Calculated properties

HSE06 on r2SCAN geometries gives an O atom (bonded to 2 Ga and 1 Zn; 3.10 Å from the defect) at interstitial H (charge -1; as a hydroxyl; nearest metals Ga at 2.4 Å, Zn at 2.6 Å, In at 2.6 Å, Ga at 3.0 Å and Ga at 3.1 Å) in amorphous InGaZnO4 of low density (4.75 g/cm³) (remark: such values missed their lab check; a learned potential made the glass; metals trap two of the electrons, and in HSE06 such forms are almost never as stable as charge +1; includes a lasting rearrangement of the glass; the sign means little, as η is near 1) a ¹⁷O quadrupolar coupling constant C_Q of -5.30 MHz.